formula & space group & case & method & remark & result \\
\hline
Nb₅CuAl₄ & P4/mmm, no. 123 & +1.6% biaxial strain parallel to (110), zero out-of-plane strain & LDA & - & electronic density of states near the Fermi level (within about 0.2 eV) 0.620 states/eV per atom \\
Co₆BSn₂ & P6̄2m, no. 189 & - & PBEsol & - & electronic density of states near the Fermi level (within about 0.2 eV) 1.303 states/eV per atom; electron spin polarization in an energy window around EF -64.25 %; largest single-site spin moment (m_max) 1.115 Bohr magnetons \\
LuNiGa₅ & P4/mmm, no. 123 & +3% equibiaxial strain in (001) & PBEsol & - & electronic density of states near the Fermi level (within about 0.2 eV) 0.373 states/eV per atom; energy difference ΔE with respect to the unstrained lattice 15.12 meV per atom; mean biaxial stress (tension positive) 4.692 GPa \\
Au₆Al & R3̄, no. 148 & P = 5 GPa & PBEsol+SOC & - & electronic density of states near the Fermi level (within about 0.2 eV) 0.323 states/eV per atom \\
La2Zn5Ga3 & P-4m2 & - & SOGGA & doubtful & electronic density of states near the Fermi level (within about 0.2 eV) 0.358 states/eV per atom \\
Zr₂NbSi₂ & P4/mbm, no. 127 & [110] axis strained uniaxially by -3.6% & r²SCAN & - & electronic density of states near the Fermi level (within about 0.2 eV) 0.389 states/eV per atom; energy difference ΔE with respect to the unstrained lattice 20.41 meV per atom; uniaxial normal stress (compression negative) -10.13 GPa \\
LaCoPb₂ & Cmcm, no. 63 & - & r²SCAN & - & electronic density of states near the Fermi level (within about 0.2 eV) 0.636 states/eV per atom \\
PtAu₄Cu₃ & Pmmm, no. 47 & - & HISS & - & electronic density of states near the Fermi level (within about 0.2 eV) 0.193 states/eV per atom \\
IrRh₂CoAl₄ & R3̄m, no. 166 & - & LAK & - & electronic density of states near the Fermi level (within about 0.2 eV) 0.346 states/eV per atom \\
ScPd₂Li & Fm3̄m, no. 225 & lattice fixed to that of ScPd₂Pb & MS2 & - & electronic density of states near the Fermi level (within about 0.2 eV) 0.517 states/eV per atom; average electron speed at the Fermi level 5.581 10⁵ m/s \\
NbN & Fm3̄m, no. 225 & lattice fixed to that of HfN & r²SCAN & doubtful & electronic density of states near the Fermi level (within about 0.2 eV) 0.491 states/eV per atom \\
CdSnSTe & P2/m, no. 10 & - & AM05 & - & electronic density of states near the Fermi level (within about 0.2 eV) 0.188 states/eV per atom \\
Sc₄RuNi & I422, no. 97 & P = 4 GPa & HSE06 & - & electronic density of states near the Fermi level (within about 0.2 eV) 0.710 states/eV per atom; Hill-averaged shear modulus GH 21.10 GPa; E_VRH 59.48 GPa; C11 158.8 GPa; C12 119.8 GPa; C13 58.07 GPa \\
Co₇Au₂ & P3̄1m, no. 162 & - & r²SCAN & - & electronic density of states near the Fermi level (within about 0.2 eV) 0.765 states/eV per atom; electron spin polarization in an energy window around EF -65.95 %; largest single-site spin moment (m_max) 2.103 Bohr magnetons \\
Sn2ZrS4Te2 & P-3m1 & -2.25% uniaxial strain along [11-20], other dimensions held & r2SCAN+rVV10 & - & electronic density of states near the Fermi level (within about 0.2 eV) 0.267 states/eV per atom; energy difference ΔE with respect to the unstrained lattice 3.916 meV per atom; uniaxial normal stress (compression negative) -2.248 GPa \\
MgPd₂Zn & Fm3̄m, no. 225 & - & r²SCAN & - & electronic density of states near the Fermi level (within about 0.2 eV) 0.408 states/eV per atom; average electron speed at the Fermi level 7.416 10⁵ m/s \\
Ti₂ZnGa & P4/mmm, no. 123 & +2.4% equibiaxial strain in (001) & WC & - & electronic density of states near the Fermi level (within about 0.2 eV) 0.895 states/eV per atom; average electron speed at the Fermi level 2.433 10⁵ m/s \\
Ru3Zn & Imm2 & - & PBEsol & - & electronic density of states near the Fermi level (within about 0.2 eV) 1.000 states/eV per atom; average electron speed at the Fermi level 2.978 10⁵ m/s \\
PtPdSi & Amm2, no. 38 & - & TPSS & - & electronic density of states near the Fermi level (within about 0.2 eV) 0.213 states/eV per atom \\
MgZnGe & P6₃/mmc, no. 194 & - & OFR2 & doubtful & electronic density of states near the Fermi level (within about 0.2 eV) 0.136 states/eV per atom \\
Mg₄CuGa & I422, no. 97 & P = 6 GPa & WC & - & electronic density of states near the Fermi level (within about 0.2 eV) 0.350 states/eV per atom \\
PdCo₃SiGe₃ & Cm, no. 8 & -2.4% biaxial strain parallel to (100), zero out-of-plane strain & r2SCAN+rVV10 & - & electronic density of states near the Fermi level (within about 0.2 eV) 0.452 states/eV per atom; energy difference ΔE with respect to the unstrained lattice 19.32 meV per atom; mean biaxial stress (tension positive) -10.45 GPa \\
ScPt₆Zn & P4/mmm, no. 123 & - & PBEsol & - & electronic density of states near the Fermi level (within about 0.2 eV) 0.729 states/eV per atom; Hill-averaged shear modulus GH 100.3 GPa; E_VRH 263.6 GPa; C11 332.6 GPa; C12 185.0 GPa; C13 190.3 GPa \\
YScFe2CGe2 & Cm & - & mBEEF & - & electronic density of states near the Fermi level (within about 0.2 eV) 0.517 states/eV per atom \\
HfNiSi₂ & Pmn2₁, no. 31 & lattice fixed to that of NiPtSi₂ & optB86b-vdW & - & electronic density of states near the Fermi level (within about 0.2 eV) 0.303 states/eV per atom \\
Ti₆C & P3̄1m, no. 162 & lattice fixed to that of Sc₆C & MS2 & - & electronic density of states near the Fermi level (within about 0.2 eV) 1.018 states/eV per atom \\
MnNi₅ & P6̄2m, no. 189 & -0.75% equibiaxial strain in (0001) & PBEsol & - & electronic density of states near the Fermi level (within about 0.2 eV) 1.415 states/eV per atom; electron spin polarization in an energy window around EF -22.96 %; largest single-site spin moment (m_max) 2.874 Bohr magnetons; energy difference ΔE with respect to the unstrained lattice 1.460 meV per atom; mean biaxial stress (tension positive) -3.000 GPa \\
InB₂NSb₂ & P3m1, no. 156 & - & rMS-RPBEl & - & electronic density of states near the Fermi level (within about 0.2 eV) 0.082 states/eV per atom \\
PdPt4 & C2/m & - & LDA & - & electronic density of states near the Fermi level (within about 0.2 eV) 1.898 states/eV per atom \\
Nb₃Cr₃Ge₂ & R32, no. 155 & - & r²SCAN & - & electronic density of states near the Fermi level (within about 0.2 eV) 0.480 states/eV per atom \\
MoIr₃Pt₂ & C2/m, no. 12 & - & r²SCAN & - & electronic density of states near the Fermi level (within about 0.2 eV) 0.821 states/eV per atom \\
Hf2Zr2Al3 & P6/mmm & +2% biaxial strain in the (0001) plane & PBEsol & - & electronic density of states near the Fermi level (within about 0.2 eV) 0.515 states/eV per atom; energy difference ΔE with respect to the unstrained lattice 10.76 meV per atom; mean biaxial stress (tension positive) 4.603 GPa \\